MACE-MPA-0 (machine-learned potential) gives FeMoPBi [P3m1] (applied [0001]–[1-100] shear of +2.25%) an E_strained − E_unstrained of 0.832 meV/atom and a tangential stress of 0.677 GPa.
SevenNet-0 (machine-learned potential) gives TaScPb2O6 [Amm2] an incompressibility of 101 GPa.
GGA-PBE predicts that HfMoSi [Pnma] (+1.12% shear strain between [100] and [010]) has a density of electronic states g(E) within roughly 0.4 eV on either side of the Fermi level of 0.432 states/eV per atom.
PET-OMAD-S (machine-learned potential) predicts that ordered Mg0.5Zn0.5F2 [Cmmm] (-2.25% (001) biaxial strain) has an E_strained − E_unstrained of 5.997 meV/atom and a mean in-plane normal stress in the tension-positive convention of -3.812 GPa.
HSE06@PBE predicts that Hf2SrSnO6 [Amm2] has a computed direct gap Eg,dir of 4.520 eV.
GGA-PBE predicts that AlBiLaScO6 [R3] has an incompressibility of 141 GPa.
DFT-LDA gives SnSSe [C2/m] (+1% uniaxial strain parallel to [010]) a volume of 23.4 Å^3/atom.
GGA-PBEsol gives ordered Zr0.5Ti0.5O2 [I-4m2] (keeping the HfZrO4 lattice) a ⟨dNN⟩ of 2.036 Å and an average Ti-site bond length (6 nearest neighbors) of 2.032 Å.